r2SCAN gives near-interfacial V_O defect with one F atom added, a-HfO₂ on a-SiO₂ (0.3 Å into the a-HfO₂ from interface 1) (remark: one site in one model; not checked against measurements) a binding energy of F relative to interstitial F at 4.8 Å into the amorphous SiO₂, positive for bound, E_F at the a-HfO₂ CBM of 2.54 eV.